MoSSe (space group P3m1, #156), Bi<sub>Se</sub> defect (site 3 of 3), 1 in 12 / r2SCAN+D3(BJ) (remark: doubtful: the moment doesn't fit the electron count, so bands are partly filled on this k-mesh) / total spin magnetic moment of the cell 0.875 μB / largest local magnetic moment (spin contribution) 0.124 μB
In<sub>4</sub>Al<sub>2</sub>PAs<sub>5</sub> (space group P3m1, #156), Al<sub>As</sub>[0] defect (site 5 of 5), 36-atom cell / DFT-r2SCAN (remark: doubtful) / total spin magnetic moment of the cell 0.249 μB / largest local magnetic moment (spin contribution) 0.017 μB
Tl2ReCl6 (space group Fm-3m), O substituting for Cl, 1 in 24 / TASK (remark: not the ground state) / total spin magnetic moment of the cell 9.008 μB / largest local magnetic moment (spin contribution) 2.720 μB
zirconium tungstate (space group Pmn2<sub>1</sub>, #31), Ta<sub>Zr</sub> defect, 1 in 4 / BLYP (remark: doubtful: the moment doesn't fit the electron count, so bands are partly filled on this k-mesh) / total spin magnetic moment of the cell 0.704 μB / largest local magnetic moment (spin contribution) 0.232 μB
β-TaNO (space group P2<sub>1</sub>/c, #14), Ge<sub>Ta</sub> defect, 1 in 8 / DFT-r2SCAN / total spin magnetic moment of the cell 1 μB / largest local magnetic moment (spin contribution) 0.497 μB
chalcopyrite AgAlSe2 (space group I-42d), Ru substituting for Ag, 1 in 10 / DFT-r2SCAN / total spin magnetic moment of the cell 3 μB / largest local magnetic moment (spin contribution) 2.201 μB
scandium(III) iodide, Ti<sub>Sc</sub> defect in a sheet, 1 in 8 / DFT-r2SCAN / total spin magnetic moment of the cell 1 μB / largest local magnetic moment (spin contribution) 0.978 μB
copper indium ditelluride (space group I-42d, #122), Co<sub>Cu</sub> defect, 1 in 8 / DFT-PBEsol (remark: doubtful: the moment doesn't fit the electron count, so bands are partly filled on this k-mesh) / total spin magnetic moment of the cell 1.532 μB / largest local magnetic moment (spin contribution) 1.340 μB
Cs<sub>2</sub>PbCl<sub>2</sub>At<sub>2</sub> (space group I4/mmm, #139), V<sub>Cs</sub>[0] defect, 35-atom cell / DD-RSH-CAM (remark: doubtful) / total spin magnetic moment of the cell 1 μB
Li3LaAt6 (space group C2), neutral At vacancy (site 3 of 3), 30-atom cell / TASK / total spin magnetic moment of the cell 0.999 μB / largest local magnetic moment (spin contribution) 0.277 μB
NaAgGa2S4 (space group I-4), neutral Ag-on-Ga antisite (site 1 of 2), 32-atom cell / DFT (LDA) (remark: doubtful: the moment doesn't fit the electron count, so bands are partly filled on this k-mesh) / total spin magnetic moment of the cell 1.324 μB / largest local magnetic moment (spin contribution) 0.180 μB
Sn<sub>3</sub>Sb<sub>4</sub> (space group P-43m, #215), V<sub>Sn</sub>[0] defect, 28-atom cell / DFT-PBEsol (remark: doubtful: the moment doesn't fit the electron count, so bands are partly filled on this k-mesh) / total spin magnetic moment of the cell 0.597 μB / largest local magnetic moment (spin contribution) 0.049 μB
nickel(II) selenite (space group Pnma, #62), V<sub>Ni</sub>[0] defect, 40-atom cell / DFT-r2SCAN (remark: not the ground state) / total spin magnetic moment of the cell 12 μB / largest local magnetic moment (spin contribution) 1.690 μB
Li2TiN2 (space group P-3m1), neutral H interstitial, 45-atom cell / DFT-r2SCAN / total spin magnetic moment of the cell 1 μB / largest local magnetic moment (spin contribution) 0.376 μB
cubic trihafnium tetranitride (space group I-43d, #220), Er<sub>Hf</sub> defect, 1 in 12 / DFT-r2SCAN (remark: doubtful) / total spin magnetic moment of the cell 3.455 μB / largest local magnetic moment (spin contribution) 3.021 μB
V2Sn2S5Se3 (space group Pm), Pb substituting for Sn (next to 3 S and 3 Se), 1 in 4 / HSE06+D3(BJ) (remark: doubtful: the cells may differ in a second way, such as a distortion that only some of them made, so their differences needn't come from the stated change) / total spin magnetic moment of the cell 3.841 μB / largest local magnetic moment (spin contribution) 1.469 μB
nickel(II) metavanadate (space group C2/c, #15), O<sub>i</sub>[0] defect, 36-atom cell / DFT (LDA) / total spin magnetic moment of the cell 8 μB / largest local magnetic moment (spin contribution) 1.517 μB
δ-strontium metasilicate, Y<sub>Sr</sub> defect (site 3 of 3), 1 in 6 / optPBE-vdW (remark: doubtful: the moment doesn't fit the electron count, so bands are partly filled on this k-mesh) / total spin magnetic moment of the cell 0.889 μB / largest local magnetic moment (spin contribution) 0.300 μB
SrRuOsO<sub>6</sub> (space group P312, #149), N<sub>O</sub> defect, 5.56% N / DFT-PBEsol (remark: doubtful: the moment doesn't fit the electron count, so bands are partly filled on this k-mesh) / total spin magnetic moment of the cell 0.779 μB / largest local magnetic moment (spin contribution) 0.767 μB
MgO<sub>8</sub>Cl<sub>2</sub> (space group P2<sub>1</sub>/c, #14), N<sub>O</sub> defect (site 4 of 4), 1 in 32 / DFT-PBEsol / total spin magnetic moment of the cell 1 μB / largest local magnetic moment (spin contribution) 0.453 μB
monoclinic IrCs₂F₂Br₄ (space group No. 12), substitutional Bi on the Ir site, 1 out of 4 / DFT-r2SCAN / total spin magnetic moment of the cell 3.944 μB / largest local magnetic moment (spin contribution) 0.688 μB
H<sub>2</sub>Ti<sub>6</sub>O<sub>13</sub> (space group C2/m, #12), V<sub>Ti</sub>[0] defect (site 2 of 3), 42-atom cell / r2SCAN+D3(BJ) / total spin magnetic moment of the cell 4 μB / largest local magnetic moment (spin contribution) 0.714 μB
CaGe2O5 (space group Pbam), Au substituting for Ca, 1 in 4 / DFT-PBEsol / total spin magnetic moment of the cell 1 μB / largest local magnetic moment (spin contribution) 0.498 μB
AsS<sub>2</sub> (space group P2<sub>1</sub>, #4), Fe<sub>S</sub> defect (site 4 of 8), 1 in 16 / optB88-vdW / total spin magnetic moment of the cell 2 μB / largest local magnetic moment (spin contribution) 2.081 μB